Computed values

crystal & space group & system & theory & remark & result & measured \\
\hline
trigonal Zr3C2 & #164 & (11-20) in-plane biaxial strain of -0.75% & DFT (r2SCAN) & without LO-TO splitting & highest zone-center phonon 567 cm-1 & - \\
hexagonal ScNb3Zr2 & #189 & - & PET-OMat-S (machine-learned potential) & without LO-TO splitting & highest zone-center phonon 226 cm-1 & - \\
Zn3SnS2Se2 & Cmmm & - & mTASK & - & density of states within about 0.2 eV of the Fermi level 0.118 states/eV per atom & - \\
chalcopyrite AgAlSe2 & - & under uniaxial strain of +2% in the [001] direction, other dimensions fixed & HLE16 & - & mean electronic relative permittivity 4.870; long-wavelength refractive index (mean over directions) 2.207 & unstrained AgAlSe2 (chalcopyrite, I-42d): refractive index = 2.47 \\
tetragonal Cs2YbCl4 & #139 & at 3 GPa & hybrid DFT (HSE06) & - & change in volume -11.64 % & - \\
Sc6YInO12 & R-3 & - & DFT (PBEsol) & - & shear modulus (Hill average) 71.40 GPa; Young's modulus (Hill average) 188.2 GPa; elastic constant C11 272.0 GPa; elastic constant C12 107.0 GPa; elastic constant C13 136.8 GPa & - \\
rhombohedral Ni3InSn2 & #155 & - & SevenNet-l3i5 (machine-learned potential) & - & volume 17.5 Å³/atom & - \\
monoclinic ordered Cs1.5Rb0.5TlInTe2 & #6 & - & DFT (r2SCAN) & - & mean electronic relative permittivity 6.294; long-wavelength refractive index (mean over directions) 2.509 & - \\
tetragonal CsMg4PAs2 & #123 & at 3 GPa & DFT (PBEsol) & doubtful & mean electronic relative permittivity 7.889; long-wavelength refractive index (mean over directions) 2.809 & - \\
epsilon-Fe2N-type V2C & - & - & PET-OMAD-S (machine-learned potential) & - & formation energy -0.55 eV/atom & V2C (phase not stated): formation enthalpy = -147.4 kJ/mol \\
orthorhombic AlBP2 & #31 & - & hybrid DFT (HSE06) & - & calculated band gap 1.18 eV & - \\
orthorhombic WMo2Al & #40 & - & PET-MAD-S 1.6 (machine-learned potential) & without LO-TO splitting & highest zone-center phonon 350 cm-1 & - \\
Mg2Cd2S3Te & Cmmm & - & DFT (PBEsol) & - & density of states within about 0.2 eV of the Fermi level 0.097 states/eV per atom; shear modulus (Hill average) 36.79 GPa; Young's modulus (Hill average) 94.35 GPa; Poisson's ratio (Hill average) 0.282; longitudinal speed of sound in a polycrystal 4.935 km/s; transverse speed of sound in a polycrystal 2.717 km/s & - \\
tetragonal CaSn2Sb & #123 & - & hybrid DFT (HSE06) & - & lowest optical phonon at the zone centre (negative if imaginary) 32.34 cm⁻¹ & - \\
monoclinic NbTeS & #10 & - & HSE06+D3(BJ) & - & volume 21.0 Å³/atom & - \\
hexagonal TiMo2GaC2 & #194 & - & PET-OMAD-S (machine-learned potential) & without LO-TO splitting & highest zone-center phonon 703 cm-1 & - \\